Computed values

Q: What does LDA give for orthorhombic ordered Ge1.5Si1.5N4 (space group Imm2, #44)?
A: The conduction-band effective mass is 0.36 m_e.

Task: estimate the r²SCAN+D3(BJ) result for monoclinic YSc2InN4 (space group P2/m, #10).
Answer: conduction-band effective mass 0.33 m_e

Task: estimate the PBE result for tetragonal TiWO5 (space group I4mm, #107) (with the lattice vectors of HfWO5) (remark: doubtful).
Answer: conduction-band effective mass 0.39 m_e

Q: What does r²SCAN+D3(BJ)-ATM give for trigonal MgIn2HfO6 (space group P-3m1, #164) ([11-20] axis strained by +2.25%, remaining dimensions unchanged)?
A: The conduction-band effective mass is 0.33 m_e.